First-principles data

r²SCAN predicts that a Ga atom (bonded to 5 O; 3.47 Å from the defect) at interstitial H (charge -1; as a hydroxyl; nearest metals Ga at 2.4 Å, Ga at 2.5 Å, Zn at 2.8 Å, Ga at 2.9 Å and Ga at 3.0 Å) in amorphous gallium zinc oxide with an atomic Ga:Zn ratio of 5:1 (remark: not checked against measurements; a learned potential made the glass; metals trap two of the electrons; includes a lasting rearrangement of the glass; without the cell's charged background, about 0.2 eV higher per unit of positive charge; with the core hole its sign may differ) has an initial-state Ga 1s binding-energy shift (relative to its element's mean in the defect-free film) of 0.08 eV and an initial-state Ga 1s binding-energy shift (relative to the same atom without the defect) of 0.27 eV. r²SCAN predicts that a Ga atom (bonded to 4 O; 3.23 Å from the defect) at interstitial H (charge -1; as a hydroxyl; nearest metals Ga at 2.3 Å, Ga at 2.7 Å, Ga at 2.7 Å, Ga at 2.7 Å and In at 2.8 Å) in amorphous indium gallium oxide with an atomic In:Ga ratio of 1:5 (remark: not checked against measurements; a learned potential made the glass; metals trap two of the electrons, and in HSE06 such forms are almost never as stable as charge +1; includes a lasting rearrangement of the glass; without the cell's charged background, about 0.2 eV higher per unit of positive charge; with the core hole its sign may differ) has an initial-state Ga 1s binding-energy shift (relative to its element's mean in the defect-free film) of -0.09 eV and an initial-state Ga 1s binding-energy shift (relative to the same atom without the defect) of -0.11 eV. r²SCAN predicts that a Ga atom (bonded to 4 O; 3.67 Å from the defect) at an O vacancy holding one H (charge +1; as H on metal; the missing O was bonded to 4 In; nearest metals In at 2.0 Å, In at 2.3 Å, In at 2.4 Å, In at 2.5 Å and In at 3.3 Å) in amorphous indium gallium oxide with an atomic In:Ga ratio of 2:1 (remark: not checked against measurements; a learned potential made the glass; includes a lasting rearrangement of the glass; without the cell's charged background, about 0.2 eV higher per unit of positive charge; with the core hole its sign may differ) has an initial-state Ga 1s binding-energy shift (relative to its element's mean in the defect-free film) of -0.18 eV and an initial-state Ga 1s binding-energy shift (relative to the same atom without the defect) of 0.03 eV.